Calculated properties

Compound & Case & Theory & Remark & Result \\
\hline
wurtzite ZnO & copper-magnesium pair (Cu$_{Zn}$–Mg$_{Zn}$), charge +1, spin 1, about C1 symmetry, nucleus: O with 1 Cu at 1.89 Å, 1 Mg at 1.97 Å and 2 Zn at 2.03 to 2.04 Å, 1.89 Å from the atom with the most spin & r²SCAN on HSE06 geometries & in a test radical the isotropic part was over 25% off the all-electron value & a$_{iso}$(¹⁷O) -13.9 MHz; anisotropic part b of the ¹⁷O hyperfine interaction (A∥ = a$_{iso}$ + 2b) -8.49 MHz \\
Nb_2 supported on non-terminated Si(100) with a p(2×2) buckled-dimer structure & lowest flat-lying form & r²SCAN+rVV10 & may include a change of the surface itself & r$_{min}$(Nb-Nb) within the cluster 2.34 Å; closest contact with a surface Si atom 2.61 Å; Σq_Bader over the cluster atoms 1.55 e; cluster-projected net spin moment, Hirshfeld scheme 0.0 μ_B; E$_{adh}$ (vs. isolated cluster at its as-adsorbed geometry, positive if bound) 8.54 eV \\
hafnon (HfSiO$_{4}$) & aluminum-titanium pair (Al$_{Si}$–Ti$_{Hf}$), charge +2, spin 3/2, about C1 symmetry, nucleus: O with 1 Si at 1.66 Å and 1 Hf at 2.11 Å, 3.49 Å from the atom with the most spin & PBEsol on HSE06 geometries & - & a$_{iso}$(¹⁷O) -8.92 MHz; anisotropic part b of the ¹⁷O hyperfine interaction (A∥ = a$_{iso}$ + 2b) -24.5 MHz; electric quadrupole interaction constant eQV_zz/h of O-17 -6.53 MHz; spin-up minus spin-down electron count in the atom's Voronoi cell 0.473 electrons \\
AlN(0001), with NH2 on three in four of the top Al atoms and NH3 on the rest, after adsorbing 8.0 HCl per nm² & 1.00 nm² cell & r²SCAN+rVV10 & the polar slab has an unscreened field & mean net atomic charge (Bader) of added H with 1 N neighbours 0.48 e; average H-N distance for added H with 1 bonded N neighbors 1.037 Å \\